First-principles data

r2SCAN-D4//ωB97X-D3(BJ) run on gaseous TiOI, name: iodooxotitanium (remark: not checked against measurements; an electronic state is unsure; probably a little low, as the bonds to iodine come out too short) finished: E(neutral) − E(anion) at the anion's equilibrium geometry = 1.73 eV